DFT results

| formula | space group | case | method | remark | substitution energy E_sub [eV] |
|---|---|---|---|---|---|
| zirconium molybdenum nitride ZrMoN2 | P-6m2, no. 187 | substitutional fluorine impurity at the nitrogen site (next to 3 Mo and 2 Zr), substitution level 1/16 | r2SCAN | - | -2.68 |
| stannite Cu2CdGeSe4 | I-42m, no. 121 | substitutional indium impurity at the copper site, substitution level 1/8 | r2SCAN | - | 0.97 |
| Ni-Au-Sn compound NiAuSn6 | C2/m, no. 12 | substitutional lead impurity at the tin site (site 3 of 4), substitution level 1/24 | r2SCAN | - | 0.12 |
| ScPt2Si2 | P4/nmm | Ni substituting for Si (4-fold site), 1 in 16 | r2SCAN+rVV10 | doubtful | 0.62 |